DFT results

Calculations on a gain peak (mostly the symmetric C-H stretch of CH2 bonded to two C) in the infrared difference spectrum (after less before, reacting groups only, field normal to the surface, 20 cm-1 line width) of the step O-H* + Ru(EtCp)(dmpd) → O-Ru(EtCp)* + Hdmpd (dmpd = 2,4-dimethylpentadienyl) on hydroxylated monoclinic HfO2(-111), with 2.3 terminal OH and 2.3 bridging OH per nm² (1.3 nm² cell) with r2SCAN+rVV10 (remark: not checked against measurements; the product may have lower forms) yield an IR intensity gain per cell, expressed as a single line of equal peak height of 18 km/mol.
With r2SCAN molecular dynamics, we obtain for the recoil ejection of IrO from the surface of Ir(111), with a quarter layer of O in fcc hollows (2×2) (collective kick of the IrO unit (shared ligands in) along the surface normal, outward, 9 Ir–Ir and 2 O–Ir bonds to the surface, Ir at −1.22 Å relative to the highest atom, 1.02 nm² cell, 0 K, one 9.908 eV trajectory) a perpendicular kinetic energy E_⊥ of IrO at 17.04 fs of 8.59 eV, a perpendicular kinetic energy E_⊥ of IrO at 38.04 fs of 6.62 eV, a perpendicular kinetic energy E_⊥ of IrO at 59.04 fs of 4.71 eV, a perpendicular kinetic energy E_⊥ of IrO at 83.04 fs of 3.60 eV, a perpendicular kinetic energy E_⊥ of IrO at 115.93 fs of 2.18 eV and a perpendicular kinetic energy E_⊥ of IrO at 154.93 fs of 1.28 eV.
Calculations on HCHO adsorbed on Ru(0001) precovered with 5.9 Cl per nm² (1.02 nm² cell) with optB88-vdW//rev-vdW-DF2 (remark: the same calculation in rev-vdW-DF2 missed its lab check on clean surfaces) yield an adsorption energy E_ads (negative = bound) of -0.91 eV and a change in E_ads with respect to the pristine surface (positive = less strongly bound) of 0.45 eV.
With transition-state theory on RPBE//r2SCAN+rVV10, we obtain for the etch step *NbCl3 + *Cl → NbCl4(g) (the Nb is an adatom, and takes Cl from the terrace) on Nb(110) with 3.3×10¹⁴ cm⁻² Cl adsorbed on the terrace (1.23 nm^2 surface supercell) (remark: not checked against measurements; a higher saddle may lie on the way; the products lie above the transition state; the saddle may be that of another motion) a log10(k/s⁻¹) for barrier crossing at 25 °C of 7.3, a log10(k/s⁻¹) for barrier crossing at 250 °C of 9.7 and a log10(k/s⁻¹) for barrier crossing at 600 °C of 11.0.
With rev-vdW-DF2, we obtain for the band of the Si-H stretch of SiH bonded to three Si (2 modes per cell) beside the reacting site before the step Ga(CH3)3(g) → Ga(CH3)2* + CH3* (at two bonded surface atoms (bare Si and bare Si)) on otherwise H-covered Si(110) (1.3 nm² cell) (remark: not checked against measurements) an IR band intensity per simulation cell (electric field along the surface normal) of 15 km/mol.
With DFT (r2SCAN), we obtain for diffusion of the As_P-V_P complex in InP (indium phosphide) (path: the lowest for long-range travel, charge -1) (remark: a rival form or path lies close; it may have changed its form; this method missed its lab check) an E_m(ΔV/V_0 = -1.5%, hydrostatic strain) of 2.192 eV and a minimum hopping barrier among orientations at ε_biaxial = -2% in the (001) plane of 2.131 eV.
With r2SCAN-D4/SMD//B3LYP-D4, we obtain for the aqueous cleavage of the Si-O bond of Si(OH)2-O in the ring Si(OH)2O(SiH2O)4 (a cluster model of SiO2) by F⁻ with NH4⁺ (3 further explicit waters, etchant at 1 mol/L, its parts already together, associative path) (remark: this method missed its lab check) a Gibbs free energy barrier at 25 °C (largest rise from the reactants or any preceding minimum) of 52.5 kJ/mol and a log10(k_Eyring/s⁻¹) per bond at 25 °C with 1 mol/L pre-associated etchant of 3.6.
Calculations on the gas-phase dissociative electron attachment e⁻ + PdH(hfac) → Pd(hfac)⁻ + H (hfac: hexafluoroacetylacetonato) with B2GP-PLYP-D3(BJ)//ωB97X-D3(BJ) (remark: not checked against measurements) yield a thermochemical reaction threshold ΔE(0 K) of 0.18 eV.
Calculations on the reaction Zr* + 4 F* + 2 CH4(g) → Zr vacancy + ZrF2(CH3)2(g) + 2 HF(g) at a top Zr atom (originally bonded to 6 F; already out on the surface, 6.4 Å from its lattice site) on fluorinated monoclinic ZrO2(-111), with 18.0 F per nm² (in a rebuilt form of the surface, 1.33 nm² cell) with HSE06-D3(BJ)//r2SCAN+rVV10 (remark: r2SCAN+rVV10 missed its lab check on which materials etch; the surface has many rebuilt forms, and lower ones may exist; the surface is metastable, as it has a lower form) yield an overall energy of reaction per atom etched of 7.08 eV.
With DFT (r2SCAN), we obtain for 3C-SiC (F-43m) with S on 3.12% of the C sites (1.5×10²¹ cm⁻³) (periodic array of neutral dopants, at the undoped r2SCAN lattice, no spin-orbit coupling) (remark: not checked against measurements) a cell volume times rms matrix element of the dopant potential between conduction states separated by 1.44 Å⁻¹ and lying 0.00 eV from the band edge of 110 eV Å³.
With ωB97X-D3(BJ), we obtain for the association complex formed by Ta(C2H5)F4 and Zn(C2H5)2 in the gas phase before they exchange ligands to yield Ta(C2H5)2F3 and Zn(C2H5)F (singlet spin state) a separation of the zinc and fluorine atoms between which the reaction forms a bond of 2.45 Å and a MBO of the Zn–F bond that forms in the reaction of 0.08.
Calculations on CH3CCH(ads) on NiAl(100) with Al termination with detailed balance with unit sticking on r2SCAN+rVV10//rev-vdW-DF2 (remark: the same calculation in rev-vdW-DF2 missed its lab check on binding energies) yield a log10 of the desorption rate constant in s⁻¹ at 200 °C of -13.5, a log10 of the desorption rate constant in s⁻¹ at 300 °C of -8.0 and a log10 of the desorption rate constant in s⁻¹ at 400 °C of -4.3.
With hybrid DFT (HSE06), we obtain for Co replacing Zr (CoZr) in monoclinic zirconium dioxide (P21/c, #14) (charge +1, spin 2, about C1 symmetry, nucleus: O with 1 Co at 2.08 Å and 3 Zr at 2.11 to 2.23 Å, 2.08 Å from the atom with the most spin) (remark: a lower, rearranged state exists; the ground state is unsure) a ¹⁷O A-tensor eigenvalue of smallest magnitude of -10.7 MHz, a ¹⁷O principal hyperfine coupling constant (middle by magnitude) of -11.7 MHz, a largest-magnitude principal value of the ¹⁷O hyperfine tensor of -24.6 MHz and an A_iso^core(¹⁷O) of 3.37 MHz.
With HSE06 on r2SCAN geometries, we obtain for an In atom (neighbours O at 2.07, 2.10, 2.34 and 2.52 Å; H at 1.80 Å; nearest metal In at 3.25 Å; 1.8 Å from the defect) at an O vacancy holding two H (charge 0; as two H on metals; the missing O was bonded to 2 In and 1 Zn; nearest metals Zn at 2.0 Å, In at 2.2 Å, In at 2.5 Å, Zn at 2.7 Å and In at 3.5 Å) in In-Zn-O in the amorphous phase (In:Zn at. ratio 5:1) (remark: such values missed their lab check, which had only other elements; a learned potential made the glass; includes a lasting rearrangement of the glass) a quadrupole coupling constant C_Q of ¹¹⁵In of 385 MHz and a quadrupolar asymmetry parameter η_Q of 0.40.
Calculations on an In atom (bonded to 6 O at 2.10 to 2.32 Å) in In-Zn-O in the amorphous phase (In:Zn at. ratio 2:1) (defect-free quenched configuration #7) with HSE06 on r2SCAN geometries (remark: such values missed their lab check, which had only other elements; a learned potential made the glass; the sign means little, as η is near 1) yield a quadrupole coupling constant C_Q of ¹¹⁵In of -169 MHz.
Calculations on Cu on the Co site at the coincidence interface between B20 CoSi(001) and O-terminated α-quartz SiO2(0001) (solute on an Co site 1.4 Å from the interface, one per 1.54 nm², 8:7 cell match, 0° rotation, SiO2 strain 2.9% and 1.8%) with DFT (r2SCAN) (remark: not checked against measurements; an idealized interface, with no sites tried inside the SiO2; the partner has distorted; r2SCAN probably overstates its magnetism; the host has moments that may be an artifact; the interface was relaxed in a higher electronic state) yield an E_seg vs. substitutional solute in bulk CoSi (E_seg < 0: segregation favored) of -1.13 eV.
Calculations on a Ga atom (bonded to 5 O; 3.78 Å from the defect) at an O vacancy holding two H (charge 0; as two H on metals; the missing O was bonded to 3 Ga; nearest metals Ga at 1.8 Å, Ga at 1.9 Å, Ga at 2.0 Å, Ga at 2.8 Å and Ga at 3.2 Å) in am-Ga2O3 with HSE06 on r2SCAN geometries (remark: such values missed their lab check; a learned potential made the glass) yield a NQCC C_Q for Ga-71 of -16.1 MHz.
With r2SCAN molecular dynamics, we obtain for the recoil ejection of TiO from the surface of clean TiN(100) after substituting O for N at 5.6 nm⁻² (outward-normal kick to the whole TiO group incl. shared ligands, 3 Ti-N, 1 Ti-O and 4 O-Ti bonds to the surface, Ti 0.27 Å below the highest atom, 0.71 nm² cell, 0 K, one trajectory, 11.17 eV recoil) a local moment μ(TiO) (within atomic spheres, t = 101.69 fs) of 1.38 Bohr magnetons, a local moment μ(TiO) (within atomic spheres, t = 132.32 fs) of 1.14 Bohr magnetons and a local moment μ(TiO) (within atomic spheres, t = 166.22 fs) of 1.29 Bohr magnetons.
With r2SCAN on HSE06 geometries, we obtain for a vacancy on the Zn sublattice adjacent to Ag replacing Zn (VZn–AgZn) in ZnO (zinc oxide) (charge 0, spin 1/2, about Cs symmetry, nucleus: Zn with 4 O at 1.97 to 1.98 Å, 2.99 Å from the atom with the most spin) a ⁶⁷Zn quadrupolar coupling constant C_Q of -0.50 MHz and a N↑ − N↓ in the atom's Voronoi cell of -0.003 electrons.
With rev-vdW-DF2, we obtain for the reaction Al(C2H5)3* → Al(C2H5)2* + C2H5* on Al-terminated γ-TiAl(110) precovered with 3.7 N(CH3)2 per nm² (1.37 nm² cell) (remark: this method missed its lab check on clean surfaces' barriers; it may split as it lands; the barrier may be far too high, as the path may not begin at the reactant's lowest pose; the layer rearranges into a higher form than its reference, and a lower one may exist; getting through the layer probably has a higher barrier) an activation barrier relative to the adsorbed reactant of 0.78 eV.
Calculations on an O atom (bonded to 2 Ga and 1 Zn; to 2 Ga without the defect; 3.61 Å from the defect) at an O vacancy (charge 0; the missing O was bonded to 2 Ga and 1 Zn; nearest metals Ga at 1.5 Å, Ga at 1.6 Å, Zn at 3.3 Å, Ga at 3.3 Å and Ga at 3.5 Å) in Ga-Zn-O in the amorphous phase (Ga:Zn at. ratio 2:1) with DFT (r2SCAN) (remark: not checked against measurements; a learned potential made the glass; with the core hole its sign may differ) yield an O 1s XPS binding energy shift (initial-state approximation) referenced to the mean of all O sites in the defect-free film of 0.01 eV and an O 1s BE shift (initial state only, same atom, defective minus pristine) of 0.32 eV.
Calculations on an O atom (bonded to 1 Si at 1.59 Å and 1 Ti at 1.88 Å with an angle of 148°; 3.2 Å from the defect's centre; 2.1 Å into the amorphous SiO2 from the electrode's outer plane) at O on N's site (in the electrode's outer plane) in a stack of metal-insulator-metal stack (amorphous SiO2, TiN(001) electrodes, O excess of 1.7 atoms/nm²) with PBEsol ΔSCF on r2SCAN geometries (remark: atoms' shifts narrowly missed their lab check; one small model of the interface; the shift's zero is unsure by a few tenths of an eV) yield an O 1s BE shift (reference: mean peak position in defect-free amorphous SiO2, 3–5.5 Å from the metal) of -1.69 eV, an initial-state contribution to the O 1s core-level shift relative to the average line 3 to 5.5 Å from the metal in defect-free amorphous SiO2 of -0.55 eV and a screening part of the O 1s XPS chemical shift, measured from the mean line position 3–5.5 Å away from the metal in amorphous SiO2 with the defect absent of -1.14 eV.
With ωB97X-D3(BJ), we obtain for gaseous BMe2(acac)⁻ (doublet, anion of: (acetylacetonato)dimethylborane) a Hirshfeld spin population on the acetylacetonato ligand of 0.97.
With DFT (r2SCAN), we obtain for an interstitial Cr atom (Cr_i) in c-boron nitride (ground-state configuration along the migration path) (remark: not checked against measurements) a defect relaxation volume for q = 0 of 17.2 Å³.